Formula  Symmetry  Case  Functional  Result  observed
PdTeO3  P21/m  biaxially strained by -1% in the (001) plane  N12  onset of strong absorption (10 per μm) 1.689 eV; reflectance at 589 nm 25.86 %; refractive index at 589 nm 2.825; extinction coefficient at 589 nm 0.782; refractive index at 193 nm 1.812; extinction coefficient at 193 nm 1.472  -
UAsTe  P4/nmm  -  PBEsol+SOC  density of states within about 0.2 eV of the Fermi level 1.887 states/eV per atom; largest spin moment on one atom 1.725 μB; largest orbital moment on one atom, in size 2.674 μB  UAsTe (I4/mmm): ordered moment 1.29 μB (for U, neutron diffraction)
Mg3Pd4Cd2  P-3m1  in the Mg3Pd4In2 lattice  HSEsol  density of states within about 0.2 eV of the Fermi level 0.286 states/eV per atom  -
Ta2NbRu3  P4/mmm  at a pressure of 20 GPa  GGA-PBEsol  density of states within about 0.2 eV of the Fermi level 0.815 states/eV per atom  -
Ti2SiMoC4  C2/m  -  r²SCAN  density 5.697 g/cm³; mean distance to the nearest neighbour 2.078 Å; lattice constant a 9.924 Å; lattice constant b 2.988 Å; lattice constant c 5.339 Å; β of the conventional cell 99.60 °  -
PbSnSe2  Amm2  -  r2SCAN+rVV10  hole mass (harmonic mean over directions) 0.158 m_e  -
C6H8N2O2  P21/c  -2% biaxial strain in the (010) plane  r2SCAN0  calculated band gap 4.1 eV  -
Kr  P63/mmc  at 0.5 GPa  PET-MAD-S 1.6+D3(BJ) (machine-learned potential)  volume 41 Å³/atom  -
In2AlN3  Cm  -  GGA-PBEsol  volume 14 Å³/atom  -
Ti5TaRu6  Cmmm  -3% biaxial strain in the (100) plane, other dimensions held  AM05  density of states within about 0.4 eV of the Fermi level 0.437 states/eV per atom  -
barium metasilicate (BaSiO3)  R-3m  biaxially strained by -1.5% in the (0001) plane  SCAN  calculated smallest direct gap 4.967 eV  -
BaAu2AlGa  Pmm2  -  r²SCAN  volume 23 Å³/atom  -